We ran r²SCAN-D4/SMD//B3LYP-D4 on the breaking of the Al-Sb bond in a cluster model of AlSb, Al(OH)2(H2O)-SbH2, on reaction with OH⁻ in the aqueous phase (3 additional explicit water molecules, 1 M etchant, hydrolysis) (remark: this method missed its lab check; includes the metal's uptake of water; the metal may hold too few waters) and found that its Gibbs free energy of the reactant complex relative to the separated reactants at 25 °C is -68.0 kJ/mol, its Gibbs energy of the first transition state relative to the separated reactants (Al-Sb breaks, 25 °C) is -62.3 kJ/mol, its Gibbs energy of the intermediate relative to the separated reactants (with the bond broken and no new group other than water on the metal, 25 °C) is -79.4 kJ/mol, its relative Gibbs energy of TS2 (hydrogen transfer, 25 °C, separated reactants as zero) is -78.8 kJ/mol and its ΔG of the product complex vs. separated reactants (25 °C) is -134.0 kJ/mol.
We ran ωB97M-V/SMD//B3LYP-D4 on the aqueous oxidation of the Si-Si bond of Si(SiH3)2(OH)-SiH3 (a cluster model of silicon) by peracetic acid with HF (+3 explicit H2O, [preassociated etchant] = 1 M, stepwise oxidation) (remark: this method missed its lab check) and found that its Gibbs free energy of the reactant complex relative to the separated reactants at 25 °C is 20.7 kJ/mol, its first transition-state free energy with respect to infinitely separated reactants (silicon–oxygen bond formation and hydrogen transfer, 25 °C) is 87.9 kJ/mol, its Gibbs free energy of the intermediate (adduct) relative to the separated reactants at 25 °C is 78.2 kJ/mol, its free energy of the second transition state (formation of the Si-O bond with cleavage of the Si-Si and O-O bonds) with respect to the isolated reactants at 25 °C is 87.5 kJ/mol and its ΔG of the product complex vs. separated reactants (25 °C) is -505.4 kJ/mol.
When Si–N bond cleavage in the silicon nitride cluster model Si(NHSiH3)2(OH)-NHSiH3 by F⁻ with NH4⁺ in aqueous solution (3 more waters included explicitly, 1 mol dm⁻³ etchant with its components already associated, proceeds associatively) is calculated with LC-ωPBE-D3(BJ)/SMD//B3LYP-D4 (remark: this method missed its lab check), the Gibbs free energy of the reactant complex relative to the separated reactants at 25 °C is 14.3 kJ/mol, the relative Gibbs energy of TS1 (Si-F formation, 25 °C, separated reactants taken as zero) is 84.0 kJ/mol, the Gibbs free energy of the intermediate (adduct) relative to the separated reactants at 25 °C is 30.2 kJ/mol, the Gibbs free energy change ΔG on going from the separated reactants to the second TS (Si–N scission) at 25 °C is 36.6 kJ/mol and the ΔG of the product complex vs. separated reactants (25 °C) is 6.9 kJ/mol.
We ran PBE0-D3(BJ)/SMD//B3LYP-D4 on the aqueous cleavage of the Si-O bond of SiF3-OSi(OH)3 (a cluster model of SiO2) by NH3 (3 further explicit waters, etchant at 1 mol/L, associative path) (remark: this method missed its lab check) and found that its Gibbs free energy of the reactant complex relative to the separated reactants at 25 °C is 7.8 kJ/mol, its relative Gibbs energy of TS1 (Si-N formation, 25 °C, separated reactants taken as zero) is 27.6 kJ/mol, its Gibbs free energy of the first intermediate (adduct) relative to the separated reactants at 25 °C is -16.2 kJ/mol, its Gibbs energy at 25 °C of the second transition state, where the silicon–oxygen bond forms, referenced to infinitely separated reactants is 13.5 kJ/mol, its second-intermediate free energy referenced to the free reactants (adduct, 25 °C) is -8.4 kJ/mol and its G(INT3, adduct) − G(separated reactants) at 25 °C is 17.9 kJ/mol.
We ran LC-ωPBE-D3(BJ)/SMD//B3LYP-D4 on the oxidative attack of H2O2 on the Si–Ge bond of the Si(SiH3)2(OH)–GeH3 cluster model of SiGe in water (microsolvated by 3 additional H2O, c(etchant) = 1 mol/L, oxidation in multiple steps) (remark: this method missed its lab check) and found that its Gibbs free energy of the reactant complex relative to the separated reactants at 25 °C is 15.2 kJ/mol, its Gibbs free energy of the first intermediate (adduct) relative to the separated reactants at 25 °C is 83.5 kJ/mol, its relative Gibbs energy of TS2 (hydrogen transfer, 25 °C, separated reactants as zero) is 87.3 kJ/mol, its second-intermediate free energy referenced to the free reactants (adduct, 25 °C) is 84.7 kJ/mol, its Gibbs energy of the third transition state relative to the separated reactants (Ge-O forms, Si-Ge breaks, O-O breaks and 2 H transfers, 25 °C) is 109.9 kJ/mol and its ΔG of the product complex vs. separated reactants (25 °C) is -422.3 kJ/mol.
We ran r²SCAN-D4/SMD//B3LYP-D4 on Sn–O hydrolysis (cluster: Sn(OH)3-OSn(OH)3, model for: SnO2, reagent and solvent: water) (microsolvated by 3 additional waters, hydrolysis in pure water) (remark: this method missed its lab check; includes the metal's uptake of water; the metal may hold too few waters; forms with a further bridge, which can be much lower, were left out) and found that its Gibbs free energy of the reactant complex relative to the separated reactants at 25 °C is -87.7 kJ/mol, its Gibbs energy of activation Δ‡G from separated reactants (tin–oxygen bond cleavage, T = 25 °C) is -43.4 kJ/mol and its ΔG of the product complex vs. separated reactants (25 °C) is -49.1 kJ/mol.
When the aqueous WO2(OH)-OWO2OH + NH3 reaction (W–O cleavage, WO3 cluster model) (extra explicit waters: 3, etchant: 1 M, path: new group binds to the metal first) is calculated with PBE0-D3(BJ)/SMD//B3LYP-D4 (remark: this method missed its lab check; includes the metal's uptake of water; the metal may hold too few waters; forms with a further bridge, which can be much lower, were left out), the Gibbs free energy of the reactant complex relative to the separated reactants at 25 °C is -69.8 kJ/mol, the first transition-state free energy with respect to infinitely separated reactants (tungsten–nitrogen bond formation and hydrogen transfer, 25 °C) is 7.2 kJ/mol, the ΔG of the intermediate vs. separated reactants (bond intact, new ligand other than H2O on the metal, 25 °C) is -47.2 kJ/mol, the Gibbs free energy change ΔG on going from the separated reactants to the second TS (W–O scission) at 25 °C is -2.5 kJ/mol and the ΔG of the product complex vs. separated reactants (25 °C) is -28.4 kJ/mol.
We ran ωB97M-V/SMD//B3LYP-D4 on the aqueous cleavage of the Ge-H bond of Ge(SiH3)2F-H (a cluster model of SiGe) by OH⁻ (3 further explicit waters, etchant at 1 mol/L, associative path) (remark: this method missed its lab check) and found that its Gibbs free energy of the reactant complex relative to the separated reactants at 25 °C is 30.3 kJ/mol, its Gibbs free energy of the intermediate (adduct) relative to the separated reactants at 25 °C is -10.6 kJ/mol, its ΔG‡ of TS2 measured from the separated reactants at 25 °C (Ge–H scission and 2 H transfers) is 93.0 kJ/mol and its ΔG of the product complex vs. separated reactants (25 °C) is -22.7 kJ/mol.
We ran ωB97M-V/C-PCM//B3LYP-D4 on the aqueous oxidation of the Si-As bond of SiH2(OH)-AsH2 (a cluster model of arsenic-doped silicon) by H2O2 (microsolvated by 3 additional H2O, c(etchant) = 1 mol/L, oxidation in multiple steps) (remark: this method missed its lab check) and found that its Gibbs free energy of the reactant complex relative to the separated reactants at 25 °C is 28.1 kJ/mol, its Gibbs free energy of the intermediate (adduct) relative to the separated reactants at 25 °C is 69.7 kJ/mol, its Gibbs energy of the second transition state relative to the separated reactants (As-O forms, Si-As breaks, O-O breaks and 2 H transfers, 25 °C) is 102.6 kJ/mol and its ΔG of the product complex vs. separated reactants (25 °C) is -362.8 kJ/mol.
When the NH3-promoted aqueous-phase hydrolysis of the W-O linkage in the WO2(OH)-OWO2OH cluster representing WO3 (3 additional explicit water molecules, 1 M etchant, hydrolysis) is calculated with ωB97M-V/C-PCM//B3LYP-D4 (remark: this method missed its lab check; includes the metal's uptake of water; the metal may hold too few waters; forms with a further bridge, which can be much lower, were left out), the Gibbs free energy of the reactant complex relative to the separated reactants at 25 °C is -111.6 kJ/mol, the Gibbs energy of activation Δ‡G from separated reactants (tungsten–oxygen bond cleavage, T = 25 °C) is -50.6 kJ/mol and the ΔG of the product complex vs. separated reactants (25 °C) is -53.7 kJ/mol.
When the breaking of the Si-Ge bond in a cluster model of SiGe, SiH2(GeH3)-GeH3, on reaction with H2F3⁻ in the aqueous phase (3 extra explicit H2O, [etchant] = 1 M, associative pathway) is calculated with r²SCAN-D4/SMD//B3LYP-D4 (remark: this method missed its lab check), the Gibbs free energy of the reactant complex relative to the separated reactants at 25 °C is 28.6 kJ/mol, the free energy of activation from the separated reactants to the first transition state at 25 °C (Si–F bond formation with 2 hydrogen transfers) is 61.7 kJ/mol, the Gibbs free energy of the first intermediate (adduct) relative to the separated reactants at 25 °C is 52.0 kJ/mol, the Gibbs free energy of the second intermediate (bond cleaved, new group on the central atom) relative to the separated reactants at 25 °C is 80.1 kJ/mol, the free energy at 25 °C of the third activated complex (4 hydrogen transfers) with the separated reactants taken as zero is 80.0 kJ/mol and the ΔG of the product complex vs. separated reactants (25 °C) is -33.4 kJ/mol.
When the aqueous cleavage of the Si-Ge bond of Si(OSiH3)2(GeH3)-GeH3 (a cluster model of SiGe under its native oxide) by water (adduct-free direct route in pure H₂O, 3 explicit waters in addition to the reactants) is calculated with r²SCAN-D4/SMD//B3LYP-D4 (remark: this method missed its lab check), the Gibbs free energy of the reactant complex relative to the separated reactants at 25 °C is 22.9 kJ/mol, the ΔG(separated reactants → TS1) at 25 °C for Si–Ge cleavage with Si–O formation and H transfer is 69.6 kJ/mol, the ΔG(separated reactants → intermediate) at 25 °C, with the bond cleaved and a new substituent on the central atom is 37.1 kJ/mol and the ΔG of the product complex vs. separated reactants (25 °C) is -83.2 kJ/mol.
We ran PBE0-D3(BJ)/SMD//B3LYP-D4 on the aqueous reaction Si(OSiH3)(OH)2-CH3 + H2O (Si–C cleavage, low-k organosilicate cluster model) (neat H₂O, associative path, 3 added explicit H₂O) (remark: this method missed its lab check) and found that its Gibbs free energy of the reactant complex relative to the separated reactants at 25 °C is 8.8 kJ/mol, its Gibbs free energy of the first intermediate (adduct) relative to the separated reactants at 25 °C is 100.4 kJ/mol, its ΔG(TS2, 2 H transfers) vs. separated reactants at 25 °C is 104.5 kJ/mol, its second-intermediate free energy referenced to the free reactants (adduct, 25 °C) is 62.0 kJ/mol, its Gibbs energy of the third transition state relative to the separated reactants (Si-C breaks and 2 H transfers, 25 °C) is 193.4 kJ/mol and its ΔG of the product complex vs. separated reactants (25 °C) is -72.5 kJ/mol.
When the aqueous reaction of OH⁻ with the borosilicate glass model cluster SiF3-OB(OH)3⁻ to break the Si-O bond (3 extra explicit H2O, [etchant] = 1 M, associative pathway) is calculated with ωB97M-V/SMD//B3LYP-D4 (remark: this method missed its lab check; continuum solvation is poor at so high a charge), the Gibbs free energy of the reactant complex relative to the separated reactants at 25 °C is 34.6 kJ/mol, the first transition-state free energy with respect to infinitely separated reactants (silicon–oxygen bond formation and hydrogen transfer, 25 °C) is 46.3 kJ/mol, the Gibbs free energy of the first intermediate (adduct) relative to the separated reactants at 25 °C is -43.8 kJ/mol, the Gibbs energy at 25 °C of the second transition state, where the silicon–oxygen bond forms, referenced to infinitely separated reactants is 0.8 kJ/mol, the second-intermediate free energy referenced to the free reactants (adduct, 25 °C) is -6.0 kJ/mol and the free energy at 25 °C of the third activated complex (2 hydrogen transfers) with the separated reactants taken as zero is 17.8 kJ/mol.
We ran PBE0-D3(BJ)/SMD//B3LYP-D4 on the aqueous-phase reaction of OH⁻ with GeH(GeH3)2-GeH3 (Ge cluster model) that breaks the Ge-Ge bond (adduct-free direct pathway, 1 M etchant, 3 added explicit waters) (remark: this method missed its lab check) and found that its Gibbs free energy of the reactant complex relative to the separated reactants at 25 °C is 29.0 kJ/mol, its ΔG(separated reactants → intermediate) at 25 °C, with the bond cleaved and a new substituent on the central atom is 93.7 kJ/mol, its relative Gibbs energy of TS2 (hydrogen transfer, 25 °C, separated reactants as zero) is 113.0 kJ/mol and its ΔG of the product complex vs. separated reactants (25 °C) is 51.9 kJ/mol.
We ran LC-ωPBE-D3(BJ)/SMD//B3LYP-D4 on the aqueous cleavage of the Si-O bond of SiF2-O in the ring SiF2O(SiH2O)4 (a cluster model of SiO2) by HF2⁻ (3 extra explicit H2O, [etchant] = 1 M, associative pathway) (remark: this method missed its lab check) and found that its Gibbs free energy of the reactant complex relative to the separated reactants at 25 °C is 28.0 kJ/mol, its relative Gibbs energy of TS1 (Si-F formation, 25 °C, separated reactants taken as zero) is 34.6 kJ/mol, its Gibbs free energy of the first intermediate (adduct) relative to the separated reactants at 25 °C is 2.2 kJ/mol, its ΔG(TS2, Si–F formation + H transfer) vs. separated reactants at 25 °C is 28.0 kJ/mol, its second-intermediate free energy referenced to the free reactants (adduct, 25 °C) is 2.9 kJ/mol and its G(INT3, adduct) − G(separated reactants) at 25 °C is -4.9 kJ/mol.
We ran r²SCAN-D4/SMD//B3LYP-D4 on H3O⁺-mediated acid hydrolysis of Ge(OH)3-F at the germanium–fluorine bond in aqueous media (3 extra explicit H2O, [etchant] = 1 M, associative pathway) (remark: this method missed its lab check; probably too high, as the hydronium must stay beside the bond) and found that its Gibbs free energy of the reactant complex relative to the separated reactants at 25 °C is 25.5 kJ/mol, its relative Gibbs energy of TS1 (Ge-O formation, 25 °C, separated reactants taken as zero) is 35.1 kJ/mol, its Gibbs free energy of the intermediate (adduct) relative to the separated reactants at 25 °C is 25.0 kJ/mol, its ΔG_TS2 (Ge-F breaking + 2 H transfers, T = 25 °C, relative to the free reactants) is 56.2 kJ/mol and its ΔG of the product complex vs. separated reactants (25 °C) is 33.7 kJ/mol.
When Si–Sn bond cleavage in Si(OH)3-SnH3 (a cluster model of SiGeSn) by F⁻ in aqueous solution (3 extra explicit H2O, [etchant] = 1 M, associative pathway) is calculated with LC-ωPBE-D3(BJ)/SMD//B3LYP-D4 (remark: this method missed its lab check), the Gibbs free energy of the reactant complex relative to the separated reactants at 25 °C is 21.5 kJ/mol, the relative Gibbs energy of TS1 (Si-F formation, 25 °C, separated reactants taken as zero) is 43.0 kJ/mol, the Gibbs free energy of the first intermediate (adduct) relative to the separated reactants at 25 °C is 30.9 kJ/mol, the Gibbs free energy of the second intermediate (bond cleaved, new group on the central atom) relative to the separated reactants at 25 °C is -3.4 kJ/mol, the ΔG(TS3, H transfer) vs. separated reactants at 25 °C is 20.3 kJ/mol and the ΔG of the product complex vs. separated reactants (25 °C) is -52.3 kJ/mol.
When the aqueous cleavage of the Si-O bond of SiF2-O in the ring SiF2O(SiH2O)4 (a cluster model of SiO2) by H3PO4 (3 further explicit waters, etchant at 1 mol/L, associative path) is calculated with r²SCAN-D4/SMD//B3LYP-D4 (remark: this method missed its lab check), the Gibbs free energy of the reactant complex relative to the separated reactants at 25 °C is 19.4 kJ/mol, the relative Gibbs energy of TS1 (Si-O formation, 25 °C, separated reactants taken as zero) is 26.3 kJ/mol, the Gibbs free energy of the first intermediate (adduct) relative to the separated reactants at 25 °C is 16.9 kJ/mol, the second-intermediate free energy referenced to the free reactants (adduct, 25 °C) is 39.6 kJ/mol, the relative Gibbs energy of TS3 (Si-O scission, 25 °C, separated reactants = 0) is 46.4 kJ/mol and the ΔG of the product complex vs. separated reactants (25 °C) is 34.7 kJ/mol.
We ran ωB97M-V/SMD//B3LYP-D4 on the aqueous Ge(OH)3-OSiH3 + NH3 reaction (Ge–O cleavage, SiGe oxide cluster model) (3 extra explicit H2O, [etchant] = 1 M, associative pathway) (remark: this method missed its lab check) and found that its Gibbs free energy of the reactant complex relative to the separated reactants at 25 °C is 28.9 kJ/mol, its relative Gibbs energy of TS1 (Ge-N formation, 25 °C, separated reactants taken as zero) is 36.5 kJ/mol, its Gibbs free energy of the first intermediate (adduct) relative to the separated reactants at 25 °C is 10.4 kJ/mol, its Gibbs energy at 25 °C of the second transition state, where the germanium–oxygen bond forms, referenced to infinitely separated reactants is 30.7 kJ/mol, its second-intermediate free energy referenced to the free reactants (adduct, 25 °C) is 28.9 kJ/mol and its free energy at 25 °C of the third activated complex (2 hydrogen transfers) with the separated reactants taken as zero is 66.0 kJ/mol.
We ran PBE0-D3(BJ)/SMD//B3LYP-D4 on the aqueous cleavage of the Si-Cl bond of Si(OSiH3)2(OH)-Cl (a cluster model of SiO2 with leftover Cl) by F⁻ (3 extra explicit H2O, [etchant] = 1 M, associative pathway) (remark: this method missed its lab check) and found that its Gibbs free energy of the reactant complex relative to the separated reactants at 25 °C is 18.5 kJ/mol, its relative Gibbs energy of TS1 (Si-F formation, 25 °C, separated reactants taken as zero) is 33.8 kJ/mol, its Gibbs free energy of the intermediate (adduct) relative to the separated reactants at 25 °C is -2.7 kJ/mol, its Gibbs free energy change ΔG on going from the separated reactants to the second TS (Si–Cl scission) at 25 °C is 2.3 kJ/mol and its ΔG of the product complex vs. separated reactants (25 °C) is -48.7 kJ/mol.
We ran ωB97M-V/SMD//B3LYP-D4 on the aqueous cleavage of the Ge-O bond of Ge(GeH3)3-OGeH3 (a cluster model of germanium's native oxide) by water (adduct-free direct route in pure H₂O, 3 explicit waters in addition to the reactants) (remark: this method missed its lab check) and found that its Gibbs free energy of the reactant complex relative to the separated reactants at 25 °C is 9.2 kJ/mol, its Gibbs energy of activation Δ‡G at 25 °C referenced to the separated reactants (Ge–O bond making and breaking, 4 hydrogen transfers) is 100.4 kJ/mol and its ΔG of the product complex vs. separated reactants (25 °C) is 21.2 kJ/mol.
When the aqueous cleavage of the Si-O bond of Si(OH)2-O in the ring Si(OH)2O(Si(OH)2O)2 (a cluster model of strained SiO2) by F⁻ (3 further explicit waters, etchant at 1 mol/L, associative path) is calculated with LC-ωPBE-D3(BJ)/SMD//B3LYP-D4 (remark: this method missed its lab check), the Gibbs free energy of the reactant complex relative to the separated reactants at 25 °C is -8.3 kJ/mol, the relative Gibbs energy of TS1 (Si-F formation, 25 °C, separated reactants taken as zero) is 37.5 kJ/mol, the Gibbs free energy of the intermediate (adduct) relative to the separated reactants at 25 °C is 10.9 kJ/mol, the Gibbs free energy change ΔG on going from the separated reactants to the second TS (Si–O scission) at 25 °C is 51.6 kJ/mol and the ΔG of the product complex vs. separated reactants (25 °C) is 20.9 kJ/mol.
When the aqueous oxidation of the Si-Si bond of SiH(GeH3)2-SiH3 (a cluster model of SiGe) by HO2⁻ (microsolvated by 3 additional H2O, c(etchant) = 1 mol/L, oxidation in multiple steps) is calculated with PBE0-D3(BJ)/SMD//B3LYP-D4 (remark: this method missed its lab check), the Gibbs free energy of the reactant complex relative to the separated reactants at 25 °C is 32.5 kJ/mol, the relative Gibbs energy of TS1 (Si-O formation, 25 °C, separated reactants taken as zero) is 41.1 kJ/mol, the free energy ΔG_int at 25 °C of the reaction intermediate prior to bond scission relative to the free reactants is 22.4 kJ/mol, the free energy of the second transition state (formation of the Si-O bond with cleavage of the Si-Si and O-O bonds) with respect to the isolated reactants at 25 °C is 49.7 kJ/mol and the ΔG of the product complex vs. separated reactants (25 °C) is -460.7 kJ/mol.
When the Si–H bond-breaking reaction of the model silicon cluster Si(SiH3)F2-H with OH⁻ in water (3 extra explicit H2O, [etchant] = 1 M, associative pathway) is calculated with PBE0-D3(BJ)/SMD//B3LYP-D4 (remark: this method missed its lab check), the Gibbs free energy of the reactant complex relative to the separated reactants at 25 °C is 36.7 kJ/mol, the Gibbs free energy of the intermediate (adduct) relative to the separated reactants at 25 °C is -49.6 kJ/mol, the ΔG‡ of TS2 measured from the separated reactants at 25 °C (Si–H scission and 3 H transfers) is 13.0 kJ/mol and the ΔG of the product complex vs. separated reactants (25 °C) is -128.7 kJ/mol.
We ran r²SCAN-D4/SMD//B3LYP-D4 on F⁻-induced scission of the Ge-H bond of Ge(GeH3)3-H (a Ge model cluster) in water (adduct-free direct pathway, 1 M etchant, 3 added explicit waters) (remark: this method missed its lab check) and found that its Gibbs free energy of the reactant complex relative to the separated reactants at 25 °C is 32.8 kJ/mol, its free energy change at 25 °C from the separate reactants to the transition state for Ge-F bond making, Ge-H bond breaking and H transfer is 157.9 kJ/mol and its ΔG of the product complex vs. separated reactants (25 °C) is 66.7 kJ/mol.
We ran ωB97M-V/SMD//B3LYP-D4 on the aqueous cleavage of the Si-Ge bond of SiH2F-GeH3 (a cluster model of SiGe) by water (3 further explicit waters, in pure water, associative path) (remark: this method missed its lab check) and found that its Gibbs free energy of the reactant complex relative to the separated reactants at 25 °C is 19.7 kJ/mol, its Gibbs free energy of the first intermediate (adduct) relative to the separated reactants at 25 °C is 68.2 kJ/mol, its Gibbs free energy change ΔG on going from the separated reactants to the second TS (Si–Ge scission) at 25 °C is 70.1 kJ/mol, its Gibbs free energy of the second intermediate (bond cleaved, new group on the central atom) relative to the separated reactants at 25 °C is 57.0 kJ/mol, its free energy at 25 °C of the third activated complex (2 hydrogen transfers) with the separated reactants taken as zero is 58.4 kJ/mol and its ΔG of the product complex vs. separated reactants (25 °C) is -78.8 kJ/mol.
When the oxidation of the Ge–H bond in the germanium cluster model GeH(GeH3)2-H by HO2⁻ in water (single-step oxidation in 1 M etchant, 4 extra water molecules treated explicitly) is calculated with ωB97M-V/C-PCM//B3LYP-D4 (remark: this method missed its lab check), the Gibbs free energy of the reactant complex relative to the separated reactants at 25 °C is 25.7 kJ/mol and the ΔG of the product complex vs. separated reactants (25 °C) is -336.4 kJ/mol.
When the aqueous cleavage of the Si-N bond of Si(NH2)2(OH)-NHSiH3 (a cluster model of silicon nitride) by HCl (3 further explicit waters, etchant at 1 mol/L, its parts already together, associative path) is calculated with r²SCAN-D4/SMD//B3LYP-D4 (remark: this method missed its lab check), the Gibbs free energy of the reactant complex relative to the separated reactants at 25 °C is -34.0 kJ/mol, the free energy of activation from the separated reactants to the first transition state at 25 °C (Si–O bond formation with 3 hydrogen transfers) is 12.5 kJ/mol, the Gibbs free energy of the first intermediate (adduct) relative to the separated reactants at 25 °C is -84.1 kJ/mol, the ΔG(TS2, 3 H transfers) vs. separated reactants at 25 °C is -7.8 kJ/mol, the second-intermediate free energy referenced to the free reactants (adduct, 25 °C) is -51.6 kJ/mol and the ΔG(isolated reactants → TS3) at 25 °C with the Si-Cl bond forming in TS3 is 23.9 kJ/mol.
We ran r²SCAN-D4/SMD//B3LYP-D4 on the aqueous-phase reaction of NH3 with Si(SiH3)(OH)2-SiH3 (Si cluster model) that breaks the Si-Si bond (3 extra explicit H2O, [etchant] = 1 M, associative pathway) (remark: this method missed its lab check) and found that its Gibbs free energy of the reactant complex relative to the separated reactants at 25 °C is 0.6 kJ/mol, its relative Gibbs energy of TS1 (Si-N formation, 25 °C, separated reactants taken as zero) is 50.4 kJ/mol, its Gibbs free energy of the first intermediate (adduct) relative to the separated reactants at 25 °C is 46.9 kJ/mol, its Gibbs free energy ΔG at 25 °C of the second transition state, in which the Si–Si bond breaks, referenced to infinitely separated reactants is 89.6 kJ/mol, its Gibbs free energy of the second intermediate (bond cleaved, new group on the central atom) relative to the separated reactants at 25 °C is 78.6 kJ/mol and its ΔG(TS3, H transfer) vs. separated reactants at 25 °C is 74.8 kJ/mol.
When the aqueous cleavage of the Zn-O bond of Zn(OH)(H2O)2-OSn(OH)3 (a cluster model of an oxide of In, Ga, Zn or Sn, such as IGZO or ITO) by H2O2 (keeping its O-O bond) (extra explicit waters: 3, etchant: 1 M, path: new group binds to the metal first) is calculated with LC-ωPBE-D3(BJ)/SMD//B3LYP-D4 (remark: this method missed its lab check; includes the metal's uptake of water; the metal may hold too few waters; forms with a further bridge, which can be much lower, were left out), the Gibbs free energy of the reactant complex relative to the separated reactants at 25 °C is -65.1 kJ/mol, the relative Gibbs energy of TS1 (Zn-O formation, 25 °C, separated reactants taken as zero) is -49.5 kJ/mol, the ΔG of the intermediate vs. separated reactants (bond intact, new ligand other than H2O on the metal, 25 °C) is -54.0 kJ/mol, the Gibbs energy of the second transition state relative to the separated reactants (2 Zn-O bonds break, 25 °C) is -36.8 kJ/mol and the ΔG of the product complex vs. separated reactants (25 °C) is -45.3 kJ/mol.
We ran r²SCAN-D4/SMD//B3LYP-D4 on the aqueous cleavage of the Si-O bond of Si(CH3)3-OSiH3 (a cluster model of a low-k organosilicate) by HF with H3PO4 (3 further explicit waters, etchant at 1 mol/L, its parts already together, direct path with no adduct) (remark: this method missed its lab check) and found that its Gibbs free energy of the reactant complex relative to the separated reactants at 25 °C is 21.4 kJ/mol, its free-energy barrier from the separated reactants at 25 °C for forming Si–F and breaking Si–O with 4 H transfers is 93.8 kJ/mol and its ΔG of the product complex vs. separated reactants (25 °C) is 21.5 kJ/mol.